- Ba2OS5Sn2 [#139]: r2SCAN (remark: doubtful: the cell and its end members may not have kept one structure) excess enthalpy over a mechanical mixture of Pm-3m BaSnO3 and Pm-3m BaSnS3 42.70 meV/atom
- In2MgSc3 [#164]: r²SCAN+D3(BJ) ΔH_f -0.45 eV/atom
- GaInLa2 [#123]: PBEsol volume 27.5 Å³/atom
- Ni8ScTi3 [#160]: PBEsol volume 12.4 Å³/atom
- BiCsNa2 [#166], neutral interstitial Ar atom (Ar_i), 32-atom supercell, elemental reference states: HSE06 (remark: doubtful: it includes the strain energy of another functional's geometry) defect formation enthalpy ΔH_f 0.58 eV
- CMo2NRu2 [#6], neutral Ru monovacancy (V_Ru) (next to 1 C and 2 N), 36-atom supercell, elemental reference states: PBEsol (remark: doubtful: it relaxed to a cell whose proportions differ from the given one's by over 8%) defect formation enthalpy ΔH_f 1.29 eV
- BeCl4Cu2 [#121], neutral Be monovacancy (V_Be), 35-atom simulation cell: r2SCAN average displacement of first-nearest-neighbor atoms away from the defect site 0.131 Å, maximum host-atom displacement Δr_max 0.214 Å
- CuInSc [#194]: BEEF-vdW (remark: doubtful: it includes the strain energy of another functional's geometry) ΔH_f -0.28 eV/atom
- CoNi3Sc4 [#123], (110) slab, slab thickness = 11.0 Å: r2SCAN DOS spin polarization near E_F 6.05 %, largest on-site spin moment 1.435 μB
- CaMgP [#139], (100) slab, slab thickness = 8.2 Å: LDA surface energy γ 1.06 J/m^2
- ClFeO2Sr [#12]: PBEsol+DMFT (remark: not the ground state) highest long-lived on-site d-electron moment in the paramagnetic (PM) phase 4.709 μB, largest equal-time local magnetic moment of any d shell 4.736 μB
- C3GeSi3Sn [#38], (010) slab, slab thickness = 17.2 Å: PET-OMat-S (machine-learned potential) surface energy γ 1.24 J/m^2
- GaHf2Ni2 [#127], (100) slab, slab thickness = 10.3 Å: HSE06 calculated band gap 0.00 eV
- Co3Ti4 [#148], Sc dopant on a Ti site (Sc_Ti) (next to 7 Co and 7 Ti), 1 out of 16: r2SCAN substitutional energy 0.25 eV
- ZrTiIr2Co2Zn2 [P-4m2], Na substituting for Zr, 1 in 4: SevenNet-l3i5 (machine-learned potential) substitutional energy 2.92 eV
- Mo2TaW [#44], neutral interstitial N atom (N_i), 36-atom simulation cell: r2SCAN density of states within about 0.4 eV of the Fermi energy 0.454 states/eV per atom
- C4RuSr3 [#12], (010) slab, slab thickness = 9.4 Å: HSE06 workfunction 3.36 eV
- InLa6Sn2 [#189]: r2SCAN unit cell dimension a 8.758 Å, lattice parameter c 4.601 Å, ρ 6.442 g cm⁻³, average nearest-neighbor distance ⟨d_NN⟩ 3.325 Å, min. internuclear distance 3.228 Å
- Ni3Ta2 [#129]: r2SCAN ΔH_f -0.28 eV/atom
- 6H-zinc(II) sulfide, Ti dopant on a Zn site (Ti_Zn) (site 1 of 3), 1 out of 18: r2SCAN unit cell dimension a 3.821 Å, lattice parameter c 18.76 Å, average bond length at the dopant site (4 nearest neighbors) 2.440 Å, ΔV/V (per-atom volumes) 1.180 %
- SnTeS [P42mc]: r²SCAN+D3(BJ) compression modulus 26 GPa
- Al4Co2CuPt [#139]: HSE06 calculated band gap 0.00 eV
- Ga3InPSb3 [#1], (010) slab, slab thickness = 8.5 Å: r2SCAN CBM depth below vacuum 3.88 eV
- CuGaPt2 [#139], (100) slab, slab thickness = 7.9 Å: HSE06 (remark: doubtful: it includes the strain energy of another functional's geometry) surface energy γ 1.78 J/m^2